Simulation summary

Task: estimate the r2SCAN result for the (100) surface of CaWB3 (space group P21/m) (ending in half a plane of B over Ca).
Answer: WF 3.0 eV